{"compound": "Mn3ZnC2", "space_group": "P6_3/mmc, no. 194", "system": "FM spin arrangement", "method": "AM05", "remark": "doubtful: it includes the strain energy of another functional's geometry", "formation energy [eV per atom]": -0.05}
{"compound": "Ti3Ga3Al2", "space_group": "Pmmm, no. 47", "method": "HSE06", "formation energy [eV per atom]": -0.48}
{"compound": "CuPtNi2Al2", "space_group": "Amm2, no. 38", "method": "PBEsol", "formation energy [eV per atom]": -0.52}
{"compound": "Sc2AlSi2", "space_group": "Immm, no. 71", "method": "RPA@r2SCAN", "formation energy [eV per atom]": -0.67}
{"compound": "Ti3Fe4", "space_group": "I4/mmm", "method": "GAM", "remark": "doubtful: it includes the strain energy of another functional's geometry", "formation energy [eV per atom]": 0.04}
{"compound": "Rh2Cu3Pt3", "space_group": "C222, no. 21", "method": "r2SCAN", "formation energy [eV per atom]": -0.05}
{"compound": "SnNi3S4", "space_group": "P-43m, no. 215", "method": "r2SCAN", "formation energy [eV per atom]": -0.09}
{"compound": "ordered Mg0.25Zn0.75S0.25Se0.75", "space_group": "P3m1, no. 156", "method": "WC", "remark": "doubtful: it includes the strain energy of another functional's geometry", "formation energy [eV per atom]": -0.82}
{"compound": "RhCu6", "space_group": "R-3m, no. 166", "method": "SCAN", "remark": "doubtful: it includes the strain energy of another functional's geometry", "formation energy [eV per atom]": 0.04}
{"compound": "Fe2Pd3Ni3", "space_group": "Pmmm, no. 47", "method": "HSE06", "remark": "doubtful: it relaxed to a cell whose proportions differ from the given one's by over 8%", "formation energy [eV per atom]": -0.33}
{"compound": "SrCaFeSnO6", "space_group": "F-43m, no. 216", "method": "r2SCAN", "formation energy [eV per atom]": -2.29}
{"compound": "Ga3Al2N2As3", "space_group": "Cm, no. 8", "method": "PBEsol", "formation energy [eV per atom]": -0.38}